Ni3Al5 intermetallic (C2/m, monoclinic), +1.5% biaxial strain in the (001) plane / DFT (r2SCAN) / longest distance from Ni to its first shell of neighbours: 2.850 Å / strain normal to the (001) plane: -1.141 %
Ti2Se (titanium selenide) (P6_3/mmc, hexagonal) / DFT (r2SCAN) / bulk modulus: 118 GPa
Rb2TlCl5 (rubidium thallium chloride) (I4mm, tetragonal) / TM / onset of strong absorption (10 per μm): 2.931 eV / reflectance at 589 nm: 10.89 % / refractive index at 589 nm: 1.985 / extinction coefficient at 589 nm: 0.001 / refractive index at 193 nm: 1.974 / extinction coefficient at 193 nm: 0.175
Nb4Cu3Rh (Pmmm) / PET-OMat-S (machine-learned potential) (remark: without LO-TO splitting) / highest zone-center phonon: 246 cm-1
CsScMnI6 (cesium scandium manganese iodide) (P312, trigonal), -1.5% biaxial strain in the (0001) plane / MGGAC / largest spin moment on one atom: 4.504 μB
Cd4Mn6TeS3Se6 (Pm, monoclinic), spins ferromagnetic / HLE17 / largest spin moment on one atom: 4.552 μB
VWFe4 (F-43m) / DFT (PBEsol) / volume: 11.5 Å³/atom
ScTiGeN (P-3m1) / DFT (r2SCAN) / volume: 14.0 Å³/atom
NaLiCuF6 (sodium lithium copper fluoride) (P-31c, trigonal) / DFT (r2SCAN) / density of states within about 0.4 eV of the Fermi level: 0.314 states/eV per atom / spin polarisation near the Fermi level: 98.05 % / largest spin moment on one atom: 0.590 μB
Li7Cu intermetallic (Cmmm, orthorhombic) / DFT (r2SCAN) / volume: 18.2 Å³/atom
Sc4Ir2Mg (R-3m) / PET-OMAD-S (machine-learned potential) / volume: 19.2 Å³/atom
C3H9ClSn (P2_1/m, monoclinic) / rVV10 (remark: doubtful) / hole mass (harmonic mean over directions): 2.870 m_e
CdZn7S8 (P3m1) / MACE-MPA-0 (machine-learned potential) / formation energy: -0.78 eV/atom
ZrSe2O6 (P-3m1), +3% biaxial strain in the (0001) plane / HSE06+D3 (remark: doubtful: it relaxed to a cell whose proportions differ from the given one's by over 8%) / electron effective mass: 0.85 m_e
Mg2Fe2Ge2N (C2/m) / DFT (PBEsol) / calculated band gap: 0.00 eV
RuAl3 intermetallic (P6_3/mmc, hexagonal), -1% biaxial strain in the (11-20) plane / DFT (PBEsol) / volume: 15.0 Å³/atom
Cs3AlF6 (I4/m) / PET-MAD-S 1.6 (machine-learned potential) / lowest optical phonon at the zone centre (negative if imaginary): 19.94 cm⁻¹
Hf4SnSe6Te4 (P3m1, trigonal) / OFR2 (remark: doubtful: it includes the strain energy of another functional's geometry) / formation energy: -1.03 eV/atom
Co3Ni7 (Amm2), +2% uniaxial strain along [100], other dimensions held / rMS-RPBEl / density of states within about 0.2 eV of the Fermi level: 0.896 states/eV per atom / spin polarisation near the Fermi level: -66.46 % / largest spin moment on one atom: 1.890 μB
LaFe3Ge2 (P63/mmc), spins ferromagnetic / DFT (r2SCAN) / density of states within about 0.4 eV of the Fermi level: 0.635 states/eV per atom / spin polarisation near the Fermi level: -25.75 % / largest spin moment on one atom: 2.794 μB
Sn3Hg3Se2Te4 (Cm, monoclinic) / DFT (r2SCAN) / lattice constant a: 22.63 Å / lattice constant b: 4.348 Å / lattice constant c: 7.429 Å / density: 7.818 g/cm³ / mean distance to the nearest neighbour: 2.916 Å / β of the conventional cell: 109.1 °
LiMgLa2Rh2Si4 (C222, orthorhombic) / hybrid DFT (HSE06) / calculated band gap: 0.00 eV
Ti3W3Al2C4 (titanium tungsten aluminum carbide) (P3m1, trigonal), -1.6% uniaxial strain along [0001] / DFT (PBEsol) / volume: 11.9 Å³/atom
Ta5Ir4Pd intermetallic (P4/mmm, tetragonal) / DFT (PBEsol) / volume: 15.7 Å³/atom
La3Ni2Sn7 (Cmmm), -2.4% uniaxial strain along [010] / DFT (PBEsol) / density of states within about 0.4 eV of the Fermi level: 0.425 states/eV per atom / uniaxial stress, positive in tension: -3.037 GPa
Ca2PdAu3In2 intermetallic (P3m1, trigonal), +2% biaxial strain in the (0001) plane, other dimensions held / MACE-MPA-0 (machine-learned potential) / energy relative to the unstrained cell: 8.217 meV/atom / mean in-plane stress, positive in tension: 2.755 GPa
Al7P2As3Bi2 (R3m, rhombohedral) / PET-OMat-S (machine-learned potential) / volume: 25.2 Å³/atom
GeSi5N8 (F-43m, cubic) / AM05 / formation energy: -0.92 eV/atom
CdSnBi2 intermetallic (Fm-3m, cubic), at 1.5 GPa / DFT (r2SCAN) / lattice constant a: 7.644 Å / density: 9.651 g/cm³ / mean distance to the nearest neighbour: 3.310 Å / shortest distance from Bi to its first shell of neighbours: 3.310 Å / longest distance from Bi to its first shell of neighbours: 3.310 Å / change in volume: -2.708 %
Ca2Ag2PbSn3 intermetallic (Cm, monoclinic), at 0.5 GPa / DFT (PBEsol) / elastic Debye temperature: 183.2 K
FePdNi6 (P4/mmm) / hybrid DFT (HSE06) / calculated band gap: 0.00 eV
Pb2GeCl6 (C2/m, monoclinic), on the lattice of Pb2GeBr6 / DD-RSH-CAM / calculated smallest direct gap: 4.989 eV